[GGA-PBEsol] rutile TiO2 with 1 In for Ti and 1 Cl for O in 8 formula units, lowest arrangement found, stress-free, space group Cm, the ideal rutile cell's axes a ≤ b, single domain at 0 K and fixed strain (remark: the same calculation in r2SCAN+rVV10 missed its lab check; the cell is polar, so this may be a frozen ferroelectric's response; undoped rutile TiO2 comes out much too soft): mean static permittivity = 82.7, static permittivity along a = 106, static permittivity along b = 92.1, static permittivity along c = 49.6
[DFT-LDA] monoclinic Hf0.5Zr0.5O2, space group P21/c, with Sn substituted on 6.25% of the cation sublattice, clamped to the polar phase's (001) plane at 0% biaxial strain, in its own lowest orientation, one quasi-random Hf15Zr15Sn2O64 cell (remark: not checked against measurements): mean static permittivity (at fixed strain) = 18.3, static permittivity normal to the film (at fixed strain, with its long axis along the film's normal and its twofold axis in the film's plane) = 15.2, mean optical permittivity = 5.16, lowest principal static permittivity (at fixed strain) = 15.0, middle principal static permittivity (at fixed strain) = 19.4, highest principal static permittivity (at fixed strain) = 20.5
[DFT-LDA] Hf0.5Zr0.5O2:Ga (6.25 cat%) in the monoclinic P21/c phase with compensating V_O on 1.56% of sites, clamped to the polar phase's (111) plane at +3% biaxial strain, in its own lowest orientation, one quasi-random Hf15Zr15Ga2O63 cell (remark: not checked against measurements): mean static permittivity (at fixed strain) = 21.1, static permittivity normal to the film (at fixed strain, with its long axis at about 55° to the film's normal, its twofold axis at about 55° to the film's normal and the normal within its obtuse angle) = 20.9, mean optical permittivity = 5.22, lowest principal static permittivity (at fixed strain) = 18.7, middle principal static permittivity (at fixed strain) = 20.4, highest principal static permittivity (at fixed strain) = 24.2
[DFT-LDA] monoclinic HfO2, space group P21/c, with Ti substituted on 6.25% of the cation sublattice, clamped to the polar phase's (001) plane at +3% biaxial strain, in its own lowest orientation, one quasi-random Hf30Ti2O64 cell (remark: not checked against measurements): mean static permittivity (at fixed strain) = 18.8, static permittivity normal to the film (at fixed strain, with its long axis in the film's plane and its twofold axis in the film's plane) = 21.3, mean optical permittivity = 5.10, lowest principal static permittivity (at fixed strain) = 15.6, middle principal static permittivity (at fixed strain) = 19.3, highest principal static permittivity (at fixed strain) = 21.4
[DFT-LDA] rutile TiO2–SiO2 with (001) superlattice ordering, 3 and 3 cation planes in turn, stress-free, space group Amm2, the ideal rutile cell's axes a ≤ b, single domain at 0 K and fixed strain (remark: the same calculation in r2SCAN+rVV10 missed its lab check; the cell is polar, so this may be a frozen ferroelectric's response; undoped rutile TiO2 comes out much too soft): mean static permittivity = 31.3, static permittivity normal to the layers = 21.9, static permittivity along a = 36.0, static permittivity along b = 36.0, static permittivity along c = 21.9
[GGA-PBEsol] tetragonal (P42/nmc) Hf0.5Zr0.5O2 with S on 6.25% of the anion sites, stress-free, one quasi-random Hf16Zr16O60S4 cell (remark: the same calculation in r2SCAN+rVV10 missed its lab check; the tetragonal cell is distorted, and is tetragonal only on average): mean static permittivity (at fixed strain) = 36.6, lowest principal static permittivity (at fixed strain) = 21.6, middle principal static permittivity (at fixed strain) = 37.5, highest principal static permittivity (at fixed strain) = 50.8
[GGA-PBEsol] HfO2:Tb (12.5 cat%) in the monoclinic P21/c phase with compensating V_O on 3.12% of sites, stress-free, one quasi-random Hf28Tb4O62 cell: mean static permittivity (at fixed strain) = 18.2, lowest principal static permittivity (at fixed strain) = 15.7, middle principal static permittivity (at fixed strain) = 18.6, highest principal static permittivity (at fixed strain) = 20.3
[r²SCAN] (La, Ta) co-doped monoclinic Hf0.5Zr0.5O2 (P21/c) with 12.5% La and 12.5% Ta on the cation sites, stress-free, one quasi-random Hf12Zr12La4Ta4O64 cell: mean static permittivity (at fixed strain) = 22.1, lowest principal static permittivity (at fixed strain) = 17.4, middle principal static permittivity (at fixed strain) = 23.3, highest principal static permittivity (at fixed strain) = 25.6
[HSE] monoclinic P21/c phase of HfO2 with 6.25 cat.% Sc, a compensating O-vacancy site fraction of 1.56% and an uncompensated one of 1.56%, stress-free, one quasi-random Hf30Sc2O62 cell (remark: not checked against measurements): mean static permittivity (at fixed strain) = 16.9, mean optical permittivity = 4.37, lowest principal static permittivity (at fixed strain) = 14.5, middle principal static permittivity (at fixed strain) = 17.3, highest principal static permittivity (at fixed strain) = 18.8
[GGA-PBEsol] polar orthorhombic (Pca21) Hf0.5Zr0.5O2 with Y on 12.5% of the cation sites and compensating vacancies on 3.12% of the O sites, (111) film at -2% biaxial strain, one quasi-random Hf14Zr14Y4O62 cell (remark: not checked against measurements): mean static permittivity (at fixed strain) = 24.2, static permittivity normal to the film (at fixed strain) = 25.0, mean optical permittivity = 5.15, static permittivity along the long axis a (at fixed strain) = 20.8, static permittivity along b (at fixed strain) = 24.8, static permittivity along the polar axis c (at fixed strain) = 26.9
[r2SCAN+rVV10] tetragonal (P42/nmc) ZrO2:Ga with Ga at a cation-site fraction of 6.25% and compensating V_O at an O-site fraction of 1.56%, clamped to the polar phase's (111) plane at +2% biaxial strain, in its own lowest orientation, one quasi-random Zr30Ga2O63 cell (remark: this method missed its lab check; the tetragonal cell is distorted, and is tetragonal only on average; linear only in small fields): mean static permittivity (at fixed strain) = 66.5, static permittivity normal to the film (at fixed strain, with its fourfold axis at about 55° to the film's normal) = 35.8, lowest principal static permittivity (at fixed strain) = 19.5, middle principal static permittivity (at fixed strain) = 47.5, highest principal static permittivity (at fixed strain) = 132.6
[GGA-PBEsol] defective BaTiO3 in the perovskite structure with 1 O vacancy and 1 Ti-site Ca per 8 f.u., lowest arrangement found, stress-free, space group P1, pseudocubic axes a ≤ b ≤ c, single domain at 0 K and fixed strain (remark: the same calculation in r2SCAN+rVV10 missed its lab check; a lower form of the perovskite cell exists; a very soft mode makes the permittivity uncertain along one axis; functionals give different space groups; the cell is polar, so this may be a frozen ferroelectric's response): mean static permittivity = 114, static permittivity along a = 292, static permittivity along b = 26.3, static permittivity along c = 23.0